Calculated properties

With HSE06 hybrid DFT, we obtain for CsCuAs (space group C2/m) (biaxial ε∥ = -1.5%, (100) plane) a calculated E_gap of 0.00 eV.
Calculations on C₂H₄S₂ (space group Pna2₁) (external pressure of 3 GPa) with r2SCAN+D4 yield a calculated E_gap of 1.84 eV.
With rMS-RPBEl, we obtain for Ir₂Pt₃Cu₂ (space group R3m) a calculated E_gap of 0.00 eV.
With DFT-LDA, we obtain for Sn₃Ge₃SeS₃Te₂ (space group P1) a calculated E_gap of 0.15 eV.
Calculations on PbSnSeTe (space group Pmm2) (biaxial ε∥ = -1.2%, (001) plane) with DFT (PBEsol) yield a calculated E_gap of 0.00 eV.
With HSEsol, we obtain for ScSH (space group P6̄m2) a calculated E_gap of 1.55 eV.
With DD-RSH-CAM, we obtain for PdO2F2 (space group P-1) (at 2 GPa) a calculated E_gap of 3.20 eV.
Calculations on C₂₂H₁₈O₂ (space group P1̄) (external pressure of 1 GPa) with HSE06+D3(BJ) (remark: doubtful: the cell isn't fully relaxed) yield a calculated E_gap of 3.16 eV.
Calculations on CaCu₂SiSe₃Te (space group Ama2) with HSE06 hybrid DFT yield a calculated E_gap of 1.98 eV.
Calculations on KMnCl3 (space group Pm-3m) (-3% biaxial strain in the (111) plane) with HISS yield a calculated E_gap of 6.33 eV.
As measured, CuWO4 (P-1) has a band gap of 2.3 eV. Calculations on monoclinic wolframite-type CuWO₄ (space group P2/c) with HSE06 hybrid DFT (remark: not the ground state) yield a calculated E_gap of 3.07 eV.
Calculations on ordered Cs₀.₅K₀.₅CuC₂ (space group P4/mmm) (biaxial ε∥ = +0.5%, (001) plane) with HSE06 hybrid DFT yield a calculated E_gap of 3.08 eV.
With DFT (PBEsol), we obtain for Nb₂Ti₃Cu₄ (space group P3̄m1) a calculated E_gap of 0.00 eV.
Calculations on C₅H₁₃N₃O₃ (space group P1̄) with r2SCAN+rVV10 yield a calculated E_gap of 4.17 eV.
With HSE06 hybrid DFT, we obtain for AgInSn (space group C2/m) a calculated E_gap of 0.00 eV.
With optPBE-vdW, we obtain for W₂Rh₂CoAl₅ (space group P1̄) (chemically ordered, C2/m) a calculated E_gap of 0.00 eV.